Simulation summary

compound; theory; remark; thermochemical onset at 0 K [eV]
dissociative attachment process e + BBrI2 → I + BBrI⁻ in the gas phase; ωB97M-V//ωB97X-D3(BJ); not checked against measurements; 1.52
the gas-phase ion-pair formation e⁻ + Hf(EtCp)(NMe2) → Hf(EtCp)⁺ + NMe2⁻ + e⁻; B2GP-PLYP-D3(BJ)//ωB97X-D3(BJ); "not checked against measurements; a ground state's spin is unsure"; 9.30
dissociative electron attachment to gas-phase HfF(OH)2 forming OH⁻ and HfF(OH); r²SCAN-D4//ωB97X-D3(BJ); not checked against measurements; 4.05
gas-phase dissociative ionization e⁻ + Pt(CO)2(SMe2) → Pt(CO)2 + Me2S⁺ + 2 e⁻; ωB97M-V//ωB97X-D3(BJ); not checked against measurements; 9.30
dissociative attachment process e + RuOI → O + RuI⁻ in the gas phase; PBE0-D3(BJ)//ωB97X-D3(BJ); "not checked against measurements; a ground state's spin is unsure"; 3.09
the gas-phase dissociative ionization e⁻ + TaEtCl → TaEt⁺ (rearranged) + Cl + 2 e⁻; CCSD(T)//ωB97X-D3(BJ); "not checked against measurements; a ground state's spin is unsure; spin-contaminated"; 11.86
the gas-phase dissociative electron attachment e⁻ + SF3Br → SF2Br + F⁻; B2GP-PLYP-D3(BJ)//ωB97X-D3(BJ); not checked against measurements; 0.23
dissociative electron attachment to gas-phase WCl2Br yielding Cl⁻ and WClBr; B2GP-PLYP-D3(BJ)//ωB97X-D3(BJ); "not checked against measurements; a ground state's spin is unsure"; 0.99